Ba2Ge2AsP3 (C2), uniaxial strain ε = +0.8% along [001] / GLLB-SC / calculated min. direct gap: 1.515 eV
AlWO4 (C2/m) / HSE06 / calculated min. direct gap: 2.415 eV
ZrAl2PbO6 (P4/mmm) / HSEsol / calculated min. direct gap: 3.904 eV
dipotassium pentaselenide (C2/m), under 4 GPa / HSE06 / calculated min. direct gap: 1.666 eV / harmonic mean of the directional hole effective masses: 0.363 mₑ